Calculated properties

When tetragonal YPt2Au [I-4m2] is calculated with r2SCAN, the Fermi-level DOS projected onto Y 4d orbitals (per eV per Y atom) is 0.32, the Fermi-level DOS projected onto Pt 5d orbitals (per eV per Pt atom) is 0.12 and the Fermi-level DOS projected onto Au 5d orbitals (per eV per Au atom) is 0.033.

When Hf3ZrSb2P2 [P3m1] is calculated with r2SCAN, the optical absorption per unit volume of a small spherical particle in water between 400 and 700 nm is 13 μm²/μm³ and the optical absorption per unit volume of a small spherical particle in water between 700 and 1350 nm is 5.7 μm²/μm³.

When orthorhombic Mg6NiCu5 [Immm] is calculated with r2SCAN, the formation energy from the elements is -0.06 eV atom⁻¹.

We ran r2SCAN shifted to the HSE06 gap on BaSi6ON8 [Imm2] and found that its direct absorption onset at α = 1 μm⁻¹ is 5.91 eV, its theoretical energy difference ΔE (absorption onset minus band gap) is 0.29 eV, its direct absorption onset at α = 10 μm⁻¹ is 6.12 eV, its 589 nm absorption coefficient due to k-conserving transitions is 0.00 per μm and its limiting efficiency of a 0.5-micrometre-thick solar cell based on the direct absorption spectrum is 0.0 %.

We ran r2SCAN+rVV10 on monoclinic C15H18NOP [P21] and found that its electron mass 2° off the a-axis is 5.0 m_0, its b-axis electron effective mass is 5.3 m_0 and its electron effective mass at 2° from the normal to the ab plane is 45 m_0.

When cubic Y2Zr2O7 [Fd-3m] is calculated with r2SCAN, the pressure coefficient of the band gap dE_g/dP is -12.3 meV/GPa, the theoretical band gap volume deformation potential is 2.18 eV, the theoretical derivative of the smallest direct gap with respect to ln V is 2.51 eV and the K is 177 GPa.

When monoclinic Ca3NiZn3 [C2/m] is calculated with r2SCAN, the K0 is 42 GPa.

When hexagonal KAcTe2 [P63/mmc] is calculated with HSE06, the theoretical band gap is 2.44 eV.